[DFT (PBE)] InSe, sheet, uniaxially strained in-plane by +0.8%, normal to a shortest lattice vector: energy relative to the unstrained cell = 0.322 meV/atom, uniaxial stress, positive in tension = 0.358 N/m
[MACE-MPA-0 (machine-learned potential)] VTaTiSi6 [P2, No. 3], (001) plane strained biaxially by -3%: energy relative to the unstrained cell = 40.78 meV/atom, mean in-plane stress, positive in tension = -16.52 GPa
[MACE-MPA-0 (machine-learned potential)] SrFe2ZrO6 [Imm2], +1% biaxial strain in the (001) plane: energy relative to the unstrained cell = 1.644 meV/atom, mean in-plane stress, positive in tension = 2.168 GPa
[MACE-MPA-0 (machine-learned potential)] NiCo6Ru [Pm, No. 6], under uniaxial strain of -2.25% in the [001] direction, other dimensions fixed: energy relative to the unstrained cell = 7.495 meV/atom, uniaxial stress, positive in tension = -9.700 GPa
[GFN1-xTB (tight binding)] TiO2(B) [C2/m], +1.5% biaxial strain in the (001) plane: energy relative to the unstrained cell = 4.189 meV/atom, mean in-plane stress, positive in tension = 4.087 GPa
[revPBE] BaSrTi2O6 [P4/mmm], +2.4% biaxial strain in the (100) plane: energy relative to the unstrained cell = 13.22 meV/atom, mean in-plane stress, positive in tension = 6.613 GPa
[GFN1-xTB (tight binding)] SnGe [P6_3mc, No. 186], (11-20) plane strained biaxially by +1.2%: energy relative to the unstrained cell = 2.724 meV/atom, mean in-plane stress, positive in tension = 1.249 GPa
[PET-OMat-S+D3(BJ) (machine-learned potential)] Zn2SeTe [P3m1], -1.2% uniaxial strain along [0001]: energy relative to the unstrained cell = 1.095 meV/atom, uniaxial stress, positive in tension = -1.130 GPa
[DFT (PBE)] NaLiNb2O6 [R3], +0.5% biaxial strain in the (0001) plane: energy relative to the unstrained cell = 0.219 meV/atom, mean in-plane stress, positive in tension = 0.918 GPa
[Stillinger-Weber (force field)] Zn6S3SeTe2 [P3m1, No. 156], (0001) plane strained biaxially by -1.6%: energy relative to the unstrained cell = 7.851 meV/atom, mean in-plane stress, positive in tension = -3.427 GPa
[PBE+D3(BJ)] Mo2Se3Te [P3m1, No. 156], (0001) plane strained biaxially by -2.4%: energy relative to the unstrained cell = 16.44 meV/atom, mean in-plane stress, positive in tension = -5.377 GPa
[PET-OMat-S (machine-learned potential)] CdS [P63/mmc], +3% biaxial strain in the (11-20) plane, other dimensions held: energy relative to the unstrained cell = 17.11 meV/atom, mean in-plane stress, positive in tension = 3.929 GPa